N3 Sc2 Y1 (space group I4/mmm) / LAK / heat of formation: -1.97 eV/atom
Ge1 S1 Se1, freestanding sheet / MS2 / heat of formation: -0.21 eV/atom
SnSi5 (space group C2/m) / LDA / heat of formation: 0.09 eV/atom
Al8 Co3 Cu3 Rh2 (space group Pmm2) / PET-OMat-S (machine-learned potential) / heat of formation: -0.57 eV/atom
Nb2 O6 Sr1 Ta1 (space group Amm2) / r²SCAN (remark: doubtful: it includes the strain energy of another functional's geometry) / heat of formation: -2.50 eV/atom
AsAlN2 (space group P3m1) / GGA-PBEsol / heat of formation: -0.27 eV/atom
Al3 N5 Y2 (space group I4/mmm) / MACE-MPA-0 (machine-learned potential) / heat of formation: -1.16 eV/atom
Ag1 Ca2 Pb1 (space group Amm2) / r²SCAN (remark: doubtful: it includes the strain energy of another functional's geometry) / heat of formation: -0.47 eV/atom
Co2 Mn3 Ni1 Pb6 (space group Cmmm) / MACE-MPA-0 (machine-learned potential) / heat of formation: 0.30 eV/atom
In1 N2 Sc1 (space group Cm) / PET-OMAD-S (machine-learned potential) / heat of formation: -0.89 eV/atom
GaAlAs2 (space group P3m1), P3m1 order with 17% unlike pairs / GGA-PBEsol / heat of formation: -0.36 eV/atom
4H-ZnSe (space group P63mc) / SevenNet-l3i5 (machine-learned potential) / heat of formation: -0.71 eV/atom; vs expt.: ZnSe (F-43m): formation enthalpy -0.845 eV/atom (298 K)
As2 Ga5 P1 Sb2 (space group R3m) / GGA-PBEsol / heat of formation: -0.20 eV/atom
O4 Si1 Zr1 (space group Cmmm) / MS2 (remark: doubtful: it includes the strain energy of another functional's geometry) / heat of formation: -2.86 eV/atom; vs expt.: O4 Si1 Zr1 (phase not stated): formation enthalpy -2033.4 kJ/mol, or -3.5125 eV/atom (298 K)
Ag1 Co1 Cu1 Sn1 (space group F-43m) / PET-OMat-S (machine-learned potential) / heat of formation: 0.21 eV/atom
Mg5SSe2Te2 (space group Imm2) / PET-OMAD-S+D3(BJ) (machine-learned potential) / heat of formation: -1.05 eV/atom